Computed values

Crystal; Space group; Case; Theory; Result
WMo2Tc3Al; P4/nmm, No. 129; (110) facet; r²SCAN; work function 4.69 eV
Ag2ZnIn7; I4/mmm; (110) surface; r²SCAN; surface energy 0.53 J/m2
stannite Cu2ZnGeS4; -; -; r²SCAN; lattice thermal conductivity in its best direction at 300 K by the Boltzmann equation in r2SCAN 9.61 W/(m K)
lithiated spinel LiTiO2; -; -; r²SCAN; "ratio of the second-greatest to the greatest of the three principal plasma energies 1; share of sunlight that a flat surface absorbs 60 %; transmittance of daylight through a film 10 nm thick 95 %; plasmonic quality −ε1/ε2 at 633 nm 1.16; reflectance at 633 nm 51 %; redness a* less yellowness b* 17"